Calculated properties

HSE12s predicts that Ni₂SnSb (space group P6̄m2) has a calculated bandgap energy of 0.00 eV. MS0 gives Ag_{Ru} in LaYRuPd (space group F4̄3m) (1 out of 8) (remark: doubtful: it includes the strain energy of another functional's geometry) a ΔE_sub of -0.55 eV. PET-OMat-S (machine-learned potential) predicts that Sc₃Pt₂In (space group P4/mmm) has an E_form of -0.97 eV/atom. DFT-LDA gives the (111) surface of Ag3ZnIn8 (space group Pm-3m) (3.8 Å film) (remark: doubtful) an average DOS within approximately ±0.2 eV of the Fermi level of 0.227 states/eV per atom. HSE gives In₅AlAs₆ (101̄0) (space group P31m) (19.1 Å thin film) an average nearest-neighbour interatomic distance of 2.561 Å, a slab thickness between the outermost nuclei of 17.63 Å and a minimum distance between any two atoms of 2.461 Å. HSE predicts that Rb₂NiS₂ (100) (space group Immm) (10.3 Å thin film) has a calculated bandgap energy of 0.68 eV. GGA-PBEsol gives the (100) surface of ZrAg2 (space group I4/mmm) (7.0 Å film) a γ_surf of 1.84 J/m^2. HSE gives TiV₃ (001) (space group Cmcm) (6.3 Å thin film) (remark: doubtful: it includes the strain energy of another functional's geometry) a γ_surf of 2.38 J/m^2.